cubic TiTa₃C₄ [Pm3̄m]
functional: r²SCAN+DMFT at 600 K with a fixed double counting, paramagnetic
paramagnet's gap by DMFT: 0.0 eV
mass enhancement by DMFT: 1.03
electronic heat capacity coefficient γ by DMFT, per formula unit: 5.4 mJ/(mol K²)
largest instantaneous local moment along one axis by DMFT: 1.48 μB
paramagnet's largest lasting local moment along one axis by DMFT: 0.01 μB